First-principles data

the aqueous equilibrium [ReO3(OH)(H2O)] + HF ⇌ [ReO3F(H2O)2]
functional: LC-ωPBE-D3(BJ)/SMD//B3LYP-D4 with no outer waters
remark: not checked against measurements, and ωB97M-V/SMD's mean absolute error on binding constants is 8.1 log units
log K_eq at 25 °C: 2.5